r2SCAN predicts that GaSiAs [No. 44] has a theoretical least direct gap of 0.98 eV.

HSE06 predicts that RbTaV2O8 (rubidium tantalum vanadium oxide) [No. 13] has a theoretical least direct gap of 3.93 eV.

HSE06 gives Ca2ZrO3 (calcium zirconium oxide) [No. 194] a theoretical least direct gap of 1.23 eV and a theoretical band gap with spin-orbit coupling of 1.14 eV.

r2SCAN predicts that FeRuGe3 (iron ruthenium germanide) [No. 116] has a theoretical least direct gap of 0.41 eV.

HSE06 predicts that TlInP2 [I-42d] has a theoretical least direct gap of 0.41 eV and a theoretical band gap with spin-orbit coupling of 0.37 eV.

HSE06 gives Na5Nd4Cu(BO3)6 [No. 8] (remark: 4f levels left out) a theoretical least direct gap of 4.66 eV.

As measured, Cd0.75Hg0.25Te (alloy, F-43m) has an optical gap of 1.03 eV (film, electrodeposited, annealed at 300 C, optical absorption). r2SCAN+rVV10 gives HgCd3Te4 (mercury cadmium telluride) [No. 121] a theoretical least direct gap of 0.74 eV.

HSE06 gives LaYO2(O2) [P21/m] a theoretical least direct gap of 5.48 eV.